Simulation summary

α-cristobalite-like CO2 / GGA-PBEsol / calculated band gap 6.5 eV